compound, space group, theory, result
ScSe3Zr, "C2/m, no. 12", DFT-r2SCAN, worst-axis resistivity scaling figure of merit ρ_0 × λ 39.8 ×10⁻¹⁶ Ω m²
AgHfS5Sr2, "Cmc21, no. 36", DFT-r2SCAN, V/N 23.1 Å³ per atom